{"formula": "FeNa5O4", "sg": "No. 59", "xc": "r2SCAN", "net magnetic moment μ [Bohr magnetons per atom]": 0.50}
{"formula": "bcc Fe", "sg": "Im-3m", "case": "+0.75% uniaxial strain along [110]", "observed": "unstrained Fe (bcc, Im-3m): saturation moment per atom 2.2 μB (0 K)", "xc": "PBEsol", "net magnetic moment μ [Bohr magnetons per atom]": 2.15}